Calculated properties

Within r²SCANh, ferroelastic Pb$_{3}$(PO$_{4}$)$_{2}$ is found to have a computed band gap of 4.8 eV.
Li$_{5}$BO$_{4}$ (P2$_{1}$/m) was studied in HSE06, where its computed band gap equals 8.0 eV.
CsSbSe2 (C2/c) was studied in r²SCAN+rVV10, where its computed band gap equals 1.7 eV.
CsNiF$_{4}$ (P4/mbm) was studied in r²SCAN+U, where its computed band gap equals 1.4 eV.